Simulation summary

We ran DFT (r2SCAN) on Ba2HfPdO6 [Fm-3m] and found that its Voigt–Reuss–Hill shear modulus is 103.9 GPa, its Hill-averaged Young's modulus is 258.9 GPa, its elastic constant C11 is 336.5 GPa, its elastic constant C12 is 86.39 GPa and its elastic constant C44 is 91.80 GPa.
We ran MACE-MPA-0 (machine-learned potential) on NiAlCu2 [I-4m2] and found that its Voigt–Reuss–Hill shear modulus is 58.28 GPa, its Hill-averaged Young's modulus is 154.3 GPa, its elastic constant C11 is 183.3 GPa, its elastic constant C12 is 108.2 GPa, its elastic constant C13 is 137.9 GPa and its elastic constant C33 is 184.5 GPa.
We ran MACE-MPA-0 (machine-learned potential) on CoNi3S4 [P-43m] and found that its Voigt–Reuss–Hill shear modulus is 24.12 GPa, its Hill-averaged Young's modulus is 63.01 GPa, its elastic constant C11 is 102.9 GPa, its elastic constant C12 is 29.74 GPa, its elastic constant C44 is 18.14 GPa and its ν_H is 0.306.
We ran MACE-MPA-0 (machine-learned potential) on MoCu6Zn [P4/mmm] and found that its Voigt–Reuss–Hill shear modulus is 43.08 GPa, its Hill-averaged Young's modulus is 117.2 GPa, its elastic constant C11 is 175.7 GPa, its elastic constant C12 is 110.6 GPa, its elastic constant C13 is 131.4 GPa and its elastic constant C33 is 154.7 GPa.
When Pb6SSe5 [C2/m] is calculated with DFT-PBEsol, the Voigt–Reuss–Hill shear modulus is 30.49 GPa, the Hill-averaged Young's modulus is 77.08 GPa, the ν_H is 0.264, the longitudinal sound velocity v_l (polycrystalline) is 3.393 km/s and the transverse sound velocity v_t of the polycrystalline aggregate is 1.921 km/s.
We ran PET-OMAD-S+D3(BJ) (machine-learned potential) on WTeCl4 [P-1] and found that its Voigt–Reuss–Hill shear modulus is 11.00 GPa, its Hill-averaged Young's modulus is 27.77 GPa and its ν_H is 0.263.
We ran PET-MAD-S 1.6 (machine-learned potential) on Cu3PTe4 [P-43m] and found that its Voigt–Reuss–Hill shear modulus is 19.58 GPa, its Hill-averaged Young's modulus is 52.52 GPa, its elastic constant C11 is 72.34 GPa, its elastic constant C12 is 46.53 GPa, its elastic constant C44 is 25.88 GPa and its ν_H is 0.341.
When Ga2Al2PN3 [R3m] is calculated with PET-MAD-S 1.6 (machine-learned potential), the Voigt–Reuss–Hill shear modulus is 80.78 GPa, the Hill-averaged Young's modulus is 207.5 GPa, the elastic constant C11 is 272.1 GPa, the elastic constant C12 is 103.6 GPa, the elastic constant C13 is 87.48 GPa and the elastic constant C33 is 346.0 GPa.
When HfCrC [P3m1] is calculated with MACE-MPA-0 (machine-learned potential), the Voigt–Reuss–Hill shear modulus is 75.60 GPa, the Hill-averaged Young's modulus is 197.2 GPa, the elastic constant C11 is 298.2 GPa, the elastic constant C12 is 99.75 GPa, the elastic constant C13 is 111.6 GPa and the elastic constant C33 is 269.8 GPa.
We ran PET-OMat-S+D3(BJ) (machine-learned potential) on AgGaP2Se4S2 [C2] and found that its Voigt–Reuss–Hill shear modulus is 12.26 GPa, its Hill-averaged Young's modulus is 32.03 GPa, its Γ-point frequency of the computational cell's topmost phonon branch is 521.9 cm-1, its ΔE_mix vs. C2 AgGaP2S6 and C2 AgGaP2Se6 is 2.167 meV atom⁻¹ and its ν_H is 0.306.
When Cr5NiPt2N2 [I4/mmm] is calculated with PET-OMat-S (machine-learned potential), the Voigt–Reuss–Hill shear modulus is 104.6 GPa, the Hill-averaged Young's modulus is 254.1 GPa, the Γ-point frequency of the computational cell's topmost phonon branch is 618.7 cm-1, the ν_H is 0.214, the longitudinal sound velocity v_l (polycrystalline) is 5.220 km/s and the transverse sound velocity v_t of the polycrystalline aggregate is 3.147 km/s.
When TaNbAsBi [Pc] is calculated with PET-OMAD-S (machine-learned potential), the Voigt–Reuss–Hill shear modulus is 55.69 GPa, the Hill-averaged Young's modulus is 147.8 GPa, the ν_H is 0.327, the longitudinal sound velocity v_l (polycrystalline) is 4.301 km/s, the transverse sound velocity v_t of the polycrystalline aggregate is 2.183 km/s and the θ_D^el is 269.2 K.
When TaRh5 [Cmmm] is calculated with MACE-MPA-0 (machine-learned potential), the Voigt–Reuss–Hill shear modulus is 133.8 GPa, the Hill-averaged Young's modulus is 344.8 GPa, the ν_H is 0.289, the longitudinal sound velocity v_l (polycrystalline) is 5.856 km/s, the transverse sound velocity v_t of the polycrystalline aggregate is 3.191 km/s and the θ_D^el is 433.1 K.
We ran PET-OMat-S (machine-learned potential) on TaIrPtNi [I-4m2] and found that its Voigt–Reuss–Hill shear modulus is 110.2 GPa, its Hill-averaged Young's modulus is 289.5 GPa, its elastic constant C11 is 341.6 GPa, its elastic constant C12 is 205.3 GPa, its elastic constant C13 is 215.1 GPa and its elastic constant C33 is 378.8 GPa.
We ran MACE-MPA-0 (machine-learned potential) on HfScAg8 [P4/m] and found that its Voigt–Reuss–Hill shear modulus is 31.10 GPa, its Hill-averaged Young's modulus is 84.21 GPa, its elastic constant C11 is 130.2 GPa, its elastic constant C12 is 79.69 GPa, its elastic constant C13 is 84.16 GPa and its elastic constant C33 is 110.8 GPa.
We ran PET-OMAD-S (machine-learned potential) on ordered Si0.3Ge0.7 [R3m] and found that its Voigt–Reuss–Hill shear modulus is 43.02 GPa, its Hill-averaged Young's modulus is 107.3 GPa, its elastic constant C11 is 135.1 GPa, its elastic constant C12 is 43.11 GPa, its elastic constant C13 is 34.54 GPa and its elastic constant C33 is 142.2 GPa.